DFT results

We ran r²SCAN on Pb5(AsO4)3Cl (#176) and found that its average volume of lead atoms by Bader partitioning is 21.5 Å^3, its average volume of arsenic atoms by Bader partitioning is 8.0 Å^3, its average volume of oxygen atoms by Bader partitioning is 15.2 Å^3 and its average volume of chlorine atoms by Bader partitioning is 26.9 Å^3. We ran r2SCAN+rVV10 on EuZnSb2 (#129) and found that its average volume of europium atoms by Bader partitioning is 20.7 Å^3, its average volume of zinc atoms by Bader partitioning is 16.4 Å^3 and its average volume of antimony atoms by Bader partitioning is 32.7 Å^3. When LaZrTa3O11 (C2) is calculated with r²SCAN, the average volume of lanthanum atoms by Bader partitioning is 19.0 Å^3, the average volume of zirconium atoms by Bader partitioning is 9.8 Å^3, the average volume of tantalum atoms by Bader partitioning is 9.0 Å^3 and the average volume of oxygen atoms by Bader partitioning is 13.8 Å^3. We ran r²SCAN on Ba2MgAg2 (#12) and found that its average volume of barium atoms by Bader partitioning is 34.1 Å^3, its average volume of magnesium atoms by Bader partitioning is 15.3 Å^3 and its average volume of silver atoms by Bader partitioning is 42.1 Å^3. When La3TeO7 (Cmcm) is calculated with r²SCAN, the average volume of lanthanum atoms by Bader partitioning is 18.8 Å^3, the average volume of tellurium atoms by Bader partitioning is 11.4 Å^3 and the average volume of oxygen atoms by Bader partitioning is 15.0 Å^3. We ran r²SCAN on Sc3ZrTi2N6 (C2/m) and found that its average volume of scandium atoms by Bader partitioning is 8.6 Å^3, its average volume of zirconium atoms by Bader partitioning is 10.6 Å^3, its average volume of titanium atoms by Bader partitioning is 8.1 Å^3 and its average volume of nitrogen atoms by Bader partitioning is 12.8 Å^3. When Ti2PdAl3 (#194) is calculated with r²SCAN, the average volume of titanium atoms by Bader partitioning is 12.8 Å^3, the average volume of palladium atoms by Bader partitioning is 28.9 Å^3 and the average volume of aluminum atoms by Bader partitioning is 13.3 Å^3. When MnZn2H5 (#44) is calculated with r²SCAN, the average volume of manganese atoms by Bader partitioning is 9.7 Å^3, the average volume of zinc atoms by Bader partitioning is 12.2 Å^3 and the average volume of hydrogen atoms by Bader partitioning is 5.9 Å^3. When NbCo3Ga2 (#123) is calculated with r²SCAN, the average volume of niobium atoms by Bader partitioning is 13.9 Å^3, the average volume of cobalt atoms by Bader partitioning is 12.8 Å^3 and the average volume of gallium atoms by Bader partitioning is 11.9 Å^3. We ran r²SCAN on La2CuZn4Si3 (#115) and found that its average volume of lanthanum atoms by Bader partitioning is 21.8 Å^3, its average volume of copper atoms by Bader partitioning is 16.1 Å^3, its average volume of zinc atoms by Bader partitioning is 15.3 Å^3 and its average volume of silicon atoms by Bader partitioning is 20.8 Å^3. We ran r²SCAN on YPt2GaGe (P4/nmm) and found that its average volume of yttrium atoms by Bader partitioning is 15.7 Å^3, its average volume of platinum atoms by Bader partitioning is 23.6 Å^3, its average volume of gallium atoms by Bader partitioning is 13.8 Å^3 and its average volume of germanium atoms by Bader partitioning is 15.1 Å^3. When Hf4Cr4Si7 (#139) is calculated with r²SCAN, the average volume of hafnium atoms by Bader partitioning is 13.9 Å^3, the average volume of chromium atoms by Bader partitioning is 11.1 Å^3 and the average volume of silicon atoms by Bader partitioning is 17.6 Å^3. We ran r²SCAN on Cr4ZnGeC2 (#187) and found that its average volume of chromium atoms by Bader partitioning is 9.8 Å^3, its average volume of zinc atoms by Bader partitioning is 17.8 Å^3, its average volume of germanium atoms by Bader partitioning is 18.4 Å^3 and its average volume of carbon atoms by Bader partitioning is 10.3 Å^3. We ran r²SCAN on LaCu2Ge2 (I4/mmm) and found that its average volume of lanthanum atoms by Bader partitioning is 21.5 Å^3, its average volume of copper atoms by Bader partitioning is 14.6 Å^3 and its average volume of germanium atoms by Bader partitioning is 19.9 Å^3. We ran r²SCAN on K2Ir3O9 (I23) and found that its average volume of potassium atoms by Bader partitioning is 19.1 Å^3, its average volume of iridium atoms by Bader partitioning is 11.0 Å^3 and its average volume of oxygen atoms by Bader partitioning is 13.4 Å^3. We ran r2SCAN+U on MnAs2O6 (#162) and found that its average volume of manganese atoms by Bader partitioning is 10.3 Å^3, its average volume of arsenic atoms by Bader partitioning is 5.8 Å^3 and its average volume of oxygen atoms by Bader partitioning is 12.1 Å^3.